Computed values

We ran DFT-r2SCAN on a neutral vacancy on the Sn sublattice (VSn) (site 2 of 2) in USn3 (P4/mmm) (U-rich environment, 32 atoms per supercell) (remark: doubtful: it includes the strain energy of another functional's geometry) and found that its defect formation energy is 0.18 eV.
When the (110) surface of KVCl6 (F-43m) (6.8 Å thick layer) is calculated with DFT-HSE06, the calculated smallest direct gap is 2.084 eV.
We ran DFT (LDA) on Ta substituting for Zn (TaZn) in wurtzite ZnTe (site fraction 1/18) (remark: doubtful: it includes the strain energy of another functional's geometry) and found that its substitution energy is 3.73 eV.
We ran DFT-r2SCAN on the (100) surface of Cu2GeS2Te (Imm2) (7.8 Å film) and found that its mean distance to the nearest neighbour is 2.280 Å, its distance between the film's outermost nuclei is 6.666 Å and its shortest distance between two atoms is 2.169 Å.
We ran DFT-r2SCAN on Ta2Nb3VGe4 (Amm2) and found that its energy of formation is -0.40 eV/atom.
When a neutral vacancy on the Al sublattice (VAl) (6-fold site) in Sc3CoAl5 (Amm2) (36-atom cell, chemical potentials of the pure elements) is calculated with DFT-HSE06 (remark: doubtful: it includes the strain energy of another functional's geometry), the defect formation energy is 2.42 eV.
When Ti5Pt4Pd (P4/mmm) is calculated with DFT-r2SCAN, the lattice constant a is 2.806 Å and the lattice constant c is 19.39 Å.
We ran DFT-r2SCAN on Zn substituting for In in chalcopyrite AgInS2 (I-42d) (1 in 8) and found that its substitution energy is 0.78 eV.